First-principles data

| Crystal | Symmetry | Case | Theory | Result |
|---|---|---|---|---|
| Ti$_3$As$_2$Te$_2$ | R$\bar{3}$m, no. 166 | - | r2SCAN+rVV10 | atomic volume 21.4 Å^3/atom |
| RhPd$_3$Pt$_4$ | I4/mmm, no. 139 | - | GGA-PBE | E$_f$ -0.01 eV/atom |
| WICl$_2$ | Fdd2, no. 43 | - | PBE, unrelaxed | average altermagnetic spin-splitting energy at the PBE level 0.043 eV; largest altermagnetic band splitting calculated with PBE 0.20 eV; largest PBE site magnetic moment 1.76 Bohr magnetons |
| CsCdSb | P4/nmm | - | r2SCAN+rVV10 | theoretical density 5.67 g/cc; decomposition energy (negative if stable) -83 meV/atom; cohesive energy (E$_{coh}$) 2.17 eV/atom; N(E$_F$) 0.09 per eV per atom |
| CsAuBr3 perovskite | I4/mmm | - | PBE0 | magnetization M 0.00 Bohr magnetons per atom |
| LiCo$_2$P$_3$O$_{10}$ | P2$_1$/m, no. 11 | - | r2SCAN+U | theoretical density 3.60 g/cc; decomposition energy (negative if stable) -5 meV/atom |
| Na$_4$CuNiS$_4$ | P$\bar{1}$, no. 2 | - | r²SCAN | theoretical density 2.86 g/cc; decomposition energy (negative if stable) 38 meV/atom; cohesive energy (E$_{coh}$) 3.37 eV/atom |
| Hf$_2$RuPt | Fm$\bar{3}$m, no. 225 | - | r²SCAN | E$_f$ -0.84 eV/atom |
| wurtzite zinc telluride | - | - | r2SCAN+rVV10 | magnetization M 0.00 Bohr magnetons per atom |
| CuCrF$_6$ | P$\bar{3}$1c, no. 163 | - | r2SCAN+U | E$_f$ -2.36 eV/atom |
| Fr$_5$Co$_2$O$_7$ | Fmmm, no. 69 | - | r2SCAN+U | magnetization M 0.00 Bohr magnetons per atom |
| TaCoGe | F$\bar{4}$3m, no. 216 | - | r²SCAN | atomic volume 15.1 Å^3/atom |
| Ti$_3$Ni$_3$GaSi$_2$ | P$\bar{6}$2m, no. 189 | - | GGA-PBE | magnetization M 0.00 Bohr magnetons per atom |
| lithium aluminum sulfate | P$\bar{4}$, no. 81 | compare: mixture | RPBE | RPBE band gap 5.64 eV |
| RbSnIBr2 | Pnma | - | HSE | calculated smallest direct gap 1.47 eV |
| Li$_4$Cu$_2$Se$_3$ | P$\bar{3}$m1, no. 164 | - | r2SCANh | E$_f$ -1.01 eV/atom |